First-principles data

Task: estimate the optB88-vdW result for selenious anhydride (#141).
Answer: total-energy difference E − E_P1 259.6 meV/atom

Q: What does PET-MAD-S 1.6 (machine-learned potential) give for ZrSeTe (#12) (remark: doubtful: it includes the strain energy of another functional's geometry)?
A: The total-energy difference E − E_P1 is -5.29 meV/atom.